Calculated properties

HISS run on Ru₆Nb₂TaTi₃ (P-3m1, no. 164) finished: density of electronic states g(E) within roughly 0.4 eV on either side of the Fermi level = 0.549 states/eV per atom